Calculated properties

a single Mo adatom on Cu(100) with 0.25 ML Ge substituted into the top layer was studied in RPBE (remark: not checked against measurements; the adatom is metastable, as it's lower once it enters or rearranges the surface; the added element's arrangement is assumed), where its activation energy for adatom hopping along the easiest direction equals 0.547 eV and its exchange-mechanism migration barrier of the adatom at the surface equals 0.264 eV.
W adatom (single) on W(110), top layer W_3In in composition was studied in RPBE (remark: not checked against measurements; the adatom is metastable, as it's lower once it enters or rearranges the surface; the added element's arrangement is assumed), where its activation energy for adatom hopping along the easiest direction equals 2.546 eV and its exchange-mechanism migration barrier of the adatom at the surface equals 2.301 eV.